We ran MACE-MPA-0 (machine-learned potential) on Ir2Co5Ni (space group C2/m, monoclinic) and found that its V/N is 12.1 A^3/atom.
We ran HSE06@PBE on ordered K0.5Li0.5O4I (space group R-3m, rhombohedral) (at a pressure of 5 GPa) and found that its calculated Eg is 3.91 eV.
We ran r2SCAN meta-GGA on ThAu2 (space group P6/mmm, hexagonal) (remark: without LO-TO splitting) and found that its top zone-centre optical mode is 145 1/cm.
When Ba2HfPbO6 (space group P4/mmm, tetragonal) ([100] axis strained uniaxially by +3%) is calculated with DFT (PBE), the strain-induced change in total energy is 8.523 meV atom⁻¹ and the uniaxial stress (tension positive) is 5.744 GPa.
We ran DFT (PBE) on a two-dimensional crystal of MoSe2 (under an in-plane biaxial strain of +0.5%) and found that its calculated Eg is 1.41 eV.
We ran PET-OMat-S+D3(BJ) (machine-learned potential) on HfPtS4 (space group P2/m, monoclinic) and found that its V/N is 19.9 A^3/atom.
When Ru2Co3Si10 (space group I4/mmm, tetragonal) is calculated with DFT (PBE), the V/N is 13.8 A^3/atom.
When KLaSn2O6 (space group Amm2, orthorhombic) is calculated with SevenNet-0+D3(BJ) (machine-learned potential), the bulk modulus B is 142 GPa.
When AgCd (space group Pm-3m, cubic) is calculated with PET-OMat-S (machine-learned potential) (remark: without LO-TO splitting), the top zone-centre optical mode is 122 1/cm.
When Sc2AlB3N6 (space group P3m1) is calculated with r2SCAN+D3(BJ), the V/N is 10.6 A^3/atom.
We ran LAK on Ta2CrN3 (space group P-62m, hexagonal) (at a pressure of 6 GPa) and found that its DOS within ~0.2 eV of EF is 0.225 states/eV per atom, its near-EF spin polarization is 54.96 % and its largest local spin magnetic moment μ_spin is 2.159 μB.
We ran r2SCAN+rVV10 on ScGeSbTe4 (space group R3m, rhombohedral) and found that its V/N is 30.1 A^3/atom.
When Cu3As (space group I-43d) (-1.5% uniaxial strain along [001]) is calculated with DFT-LDA, the calculated Eg is 0.00 eV.
When TiS2 (space group P-3m1, trigonal) ([11-20] axis strained uniaxially by +0.75%) is calculated with WC (remark: doubtful), the DOS within ~0.2 eV of EF is 0.189 states/eV per atom.
When Cd5HgSe3Te3 (space group Cm, monoclinic) ([100] axis strained uniaxially by -0.5%) is calculated with DFT-LDA, the strain-induced change in total energy is 0.080 meV atom⁻¹ and the uniaxial stress (tension positive) is -0.185 GPa.
When GeSi2O6 (space group C222, orthorhombic) (at a pressure of 6 GPa) is calculated with rigid-ion Morse (force field), the V/N is 14.3 A^3/atom.
When GaAlNSb (space group Pmm2) is calculated with PET-MAD-S 1.6 (machine-learned potential), the V/N is 18.2 A^3/atom.
We ran PW91 on SiC (space group P3m1, trigonal) (remark: doubtful: it includes the strain energy of another functional's geometry) and found that its formation energy per atom is -0.29 eV/atom. In experiments on SiC (phase not stated), the formation enthalpy is -65.3 kJ/mol (298 K, marked uncertain).
When ordered CGe2.5Si2.5 (space group P3m1, trigonal) is calculated with PET-OMat-S (machine-learned potential), the Hill shear modulus is 48.86 GPa, the Young's modulus E in the Hill approximation is 121.4 GPa, the elastic stiffness constant C11 is 126.4 GPa, the elastic stiffness constant C12 is 36.90 GPa, the elastic stiffness constant C13 is 48.32 GPa and the elastic stiffness constant C33 is 210.9 GPa.
When ordered Hg0.5Zn0.5SnO2 (space group P4mm, tetragonal) is calculated with DFT-LDA (remark: doubtful: it includes the strain energy of another functional's geometry), the formation energy per atom is -0.95 eV/atom.
When Co3Ni3Cd2N2 (space group Pmmm, orthorhombic) is calculated with HSE06 hybrid DFT, the calculated Eg is 0.00 eV.
We ran HSE06@PBE on CH (space group P-3m1) (+4.5% shear strain between [11-20] and [1-100]) (remark: doubtful: differences from other cells or methods may come from unequal k-meshes, smearings or other settings) and found that its calculated min. direct gap is 4.602 eV.
When NiO (space group Fm-3m) is calculated with WC (remark: not the ground state; doubtful), the net magnetization is 0.84 μB/atom.
We ran DFT (PBE) on potarite (PdHg) (space group P4/mmm) (+1.5% biaxial strain in the (001) plane) and found that its DOS within ~0.2 eV of EF is 0.344 states/eV per atom, its average vF is 8.095 10⁵ m/s, its strain-induced change in total energy is 2.572 meV atom⁻¹ and its average in-plane stress (σxx + σyy)/2 (tensile > 0) is 1.294 GPa.
When ordered Sn0.125Si0.875 (space group R3m, rhombohedral) (+1% equibiaxial strain in (0001)) is calculated with LAK, the calculated min. direct gap is 0.852 eV.
We ran SevenNet-l3i5 (machine-learned potential) on MoHfCN (space group P4/mmm, tetragonal) and found that its minimum optical phonon frequency ω_min at the Γ point (imaginary modes negative) is -166.5 1/cm.
We ran r2SCAN+D3(BJ) on AgAlSSe (space group R3m, rhombohedral) (ε_biax = +3% in the (0001) plane, all other strains zero) (remark: without LO-TO splitting) and found that its top zone-centre optical mode is 522 1/cm.
We ran DFT (PBEsol) on hcp Cd (space group P63/mmc) (-4.5% biaxial strain in the (10-10) plane, other dimensions held) (remark: without LO-TO splitting) and found that its top zone-centre optical mode is 128 1/cm.
We ran DFT (PBE) on Pd and found that its elastic stiffness constant C44 is 69.86 GPa, its νH is 0.371, its polycrystalline longitudinal elastic wave velocity vl is 4.495 km s⁻¹, its polycrystalline transverse sound velocity is 2.035 km s⁻¹ and its elastic Debye temperature θD is 274.0 K. In experiments on it, the C44 is 72 GPa (fcc, 300 K), the Poisson's ratio is 0.39 (296 K, annealed), the longitudinal speed of sound is 4540 m/s (fcc, 293 K), the transverse speed of sound is 1.9 km/s (fcc) and the Debye temperature is 275 K.
When a two-dimensional crystal of AlGa5Se6 (under an in-plane biaxial strain of +1.5%) is calculated with DFT (PBEsol) (remark: doubtful), the electron affinity is 4.19 eV.
We ran MACE-MPA-0 (machine-learned potential) on PtNiCu2Al4 (space group Pmmm, orthorhombic) (-1% equibiaxial strain in (001)) (remark: doubtful: it relaxed to a cell whose proportions differ from the given one's by over 8%) and found that its strain-induced change in total energy is 0.982 meV atom⁻¹ and its average in-plane stress (σxx + σyy)/2 (tensile > 0) is -1.137 GPa.
We ran DFT (PBEsol) on VNiCu (space group Imm2, orthorhombic) and found that its density ρ is 8.430 g/cm^3, its ⟨dNN⟩ is 2.484 Å, its lattice constant a is 2.502 Å, its lattice parameter b is 3.627 Å, its c lattice constant is 7.517 Å and its average nearest-neighbor distance at the 12-coordinate Cu site is 2.525 Å.